r2SCAN+rVV10 gives the Ti(0001)–YB6(111) (calcium hexaboride type) interface (remark: this method failed its lab check) a wetting angle of 56 degrees.
r2SCAN+rVV10 gives the Al(001)–Mg-terminated MgB2(0001) (aluminium diboride type) interface a wetting angle of 47 degrees.
r2SCAN+rVV10 predicts that the Al(111)–PdSi(011) (MnP type) interface (remark: this method failed its lab check) has a wetting angle of 20 degrees.
r2SCAN+rVV10 predicts that TiN(001) on Zr-ended SrZrO3(101) (orthorhombic perovskite structure) (remark: this method failed a lab check: a work of adhesion's change between two substrates) has a wetting angle of 60 degrees.
r2SCAN+rVV10 gives the TiN(001)–Ru-terminated RuSi(111) (caesium chloride type) interface a wetting angle of 73 degrees.
r2SCAN+rVV10 predicts that the Au(001)–Si-terminated CoSi(111) (FeSi type) interface has a wetting angle of 21 degrees.
r2SCAN+rVV10 gives the Au(001)–VSi2(0001) (C40 type) interface a wetting angle of 35 degrees.
r2SCAN+rVV10 predicts that CuAu(101) on RuSi(110) (caesium chloride structure) has a wetting angle of 40 degrees.
r2SCAN+rVV10 predicts that TiN(001) on Zr-ended CaZrO3(010) (orthorhombic perovskite structure) (remark: this method failed a lab check: a work of adhesion's change between two substrates) has a wetting angle of 66 degrees.
r2SCAN+rVV10 gives TiN(001) on Ni2B(112) (CuAl2 structure) a wetting angle of 51 degrees.
r2SCAN+rVV10 gives the Sb(0001)–Ta2O5(100) (B-type pentoxide type) interface (remark: this method failed a lab check: a work of adhesion's change between two substrates) a wetting angle of 72 degrees.
r2SCAN+rVV10 gives Bi(0001) on SiO2(0001) (quartz structure) (remark: this method failed a lab check: a work of adhesion's change between two substrates) a wetting angle of 99 degrees.